[r²SCAN+rVV10] S₂Sn (space group P3̄m1, #164), 1T phase, [101̄0] uniaxial tensile loading, remaining stresses relaxed to zero (remark: past the first instability in r2SCAN+rVV10): shortest Sn–S bond length at peak stress among bonds present in the unstrained crystal = 2.53 Å, d_max(Sn–S) at peak stress over pairs that are neighbors at zero strain = 2.93 Å